Crystal	Space group	Case	experiment	Functional	Enthalpy of formation [eV/atom]
orthorhombic zirconium oxide ZrO$_2$	Pbcn	-	ZrO2 (phase not stated): formation enthalpy -1097 kJ/mol (298 K)	r²SCAN	-3.70
hexagonal niobium cobalt germanide Nb$_2$Co$_3$Ge	P6$_3$/mmc	-	-	GGA-PBEsol	-0.38
monoclinic AlO(HNO$_3$)$_{13}$(XeF$_2$)$_{16}$(NO$_3$)$_2$(OH)·H$_2$O	Cm	-	-	r2SCAN+D4	-0.58
monoclinic Gd$_4$N$_2$Se$_3$	C2/m	-	-	r²SCAN	-2.05
trigonal titanium nitride Ti$_{36}$N	P$\bar{3}$m1	NSP calculation	-	r²SCAN	-0.10
AgAl2	I4/mcm	-	-	r²SCAN	0.10
CaAl2Se2S2	Cccm	-	-	r²SCAN	-1.51
Ca2Pt7InP3	I-4m2	-	-	r²SCAN	-0.95
Ba(IO3)2·H2O	C2/c	-	formation enthalpy -1.142 eV/atom (298 K)	r2SCAN+rVV10	-1.17
orthorhombic strontium hafnium sulfide Sr$_2$HfS$_4$	Pbca	-	-	HSE	-2.06
Cs3K	P63/mmc	-	-	r2SCAN+rVV10	0.00
tetragonal La$_8$Ge$_5$S	I$\bar{4}$	-	-	r²SCAN	-1.12
tetragonal Sc$_2$NiAg intermetallic	P4/mmm	-	-	r²SCAN	-0.36
orthorhombic vanadium selenide VSe	Pnma	NSP calculation	-	r²SCAN	-0.68
tetragonal strontium gallium niobium oxide Sr$_2$GaNbO$_6$	I4/m	-	-	r2SCAN+rVV10	-3.05
orthorhombic As$_2$Se$_2$S	Pnma	-	-	r2SCAN+rVV10	-0.10